compound & symmetry & theory & result \\
\hline
Ca3SnTe4 & P4/mmm & r2SCAN+rVV10 & rms displacement at 298 K (Ca, c) 0.110 Å; rms displacement at 298 K (Ca, perpendicular to c) 0.109 Å; rms displacement at 298 K (Sn, c) 0.128 Å; rms displacement at 298 K (Sn, perpendicular to c) 0.134 Å; rms displacement at 298 K (Te, c) 0.101 Å; rms displacement at 298 K (Te, perpendicular to c) 0.102 Å \\
Na₂BSO₄F₃ & P1̄ & DFT-r2SCAN & rms displacement at 298 K (F, a) 0.137 Å; rms displacement at 298 K (F, b) 0.146 Å; rms displacement at 298 K (F, c) 0.138 Å \\